Calculated properties

La3GaO6 [Cmc21], hole carriers; HSE06+SOC; Seebeck coefficient at 600 K and a carrier concentration of 1e+18 cm⁻³: 765 μV K⁻¹; Seebeck coefficient at 600 K and a carrier concentration of 1e+19 cm⁻³: 567 μV K⁻¹; Seebeck coefficient at 600 K and a carrier concentration of 1e+20 cm⁻³: 369 μV K⁻¹; Seebeck coefficient at 600 K and a carrier concentration of 1e+21 cm⁻³: 174 μV K⁻¹
half-Heusler NbIrGe [F-43m], electrons; r²SCAN+SOC (remark: The undoped crystal's own electrons and holes change the coefficient by 10 μV/K or more up to 10¹⁸ per cm³ at 900 K, and the second set's often at heavier doping and lower temperature too. Those values hang on the gap, and on giving electrons and holes the same relaxation time. HSE06 gives these bands a gap of 1.27 eV); Seebeck coefficient at 900 K and a carrier concentration of 1e+18 cm⁻³: -356 μV K⁻¹; Seebeck coefficient at 900 K and a carrier concentration of 1e+19 cm⁻³: -378 μV K⁻¹; Seebeck coefficient at 900 K and a carrier concentration of 1e+20 cm⁻³: -200 μV K⁻¹; Seebeck coefficient at 900 K and a carrier concentration of 1e+21 cm⁻³: -90 μV K⁻¹
Sr2Cu(BO3)2 [C2/m]; r2SCAN; vibrational free energy at 50 K: 86 meV atom⁻¹; vibrational free energy at 100 K: 84 meV atom⁻¹; vibrational free energy at 200 K: 75 meV atom⁻¹; vibrational free energy at 298 K: 58 meV atom⁻¹; vibrational free energy at 600 K: -25 meV atom⁻¹; vibrational free energy at 1000 K: -187 meV atom⁻¹
YbPtSn [P-62m]; PBEsol+SOC; highest phonon energy ħω_max: 22 meV
BiBO3 (bismuth orthoborate) [P21/c]; r2SCAN; heat capacity per unit mass at constant volume and 298 K: 0.313 J/g·K
4H-tin diselenide; r²SCAN+rVV10 (remark: without LO-TO splitting); highest Γ-point phonon frequency: 259 cm⁻¹
Sr2Bi2O7 [Imma], electrons; r²SCAN+SOC (remark: The undoped crystal's own electrons and holes change the coefficient by 10 μV/K or more up to 10¹⁸ per cm³ at 900 K, and the second set's often at heavier doping and lower temperature too. Those values hang on the gap, and on giving electrons and holes the same relaxation time. r2SCAN usually makes a gap too narrow. HSE06 gives these bands a gap of 1.71 eV); Seebeck coefficient at 900 K and a carrier concentration of 1e+18 cm⁻³: -410 μV K⁻¹; Seebeck coefficient at 900 K and a carrier concentration of 1e+19 cm⁻³: -293 μV K⁻¹; Seebeck coefficient at 900 K and a carrier concentration of 1e+20 cm⁻³: -125 μV K⁻¹
BaSrAs2 [P-62m]; r²SCAN+rVV10 (remark: without LO-TO splitting); highest Γ-point phonon frequency: 262 cm⁻¹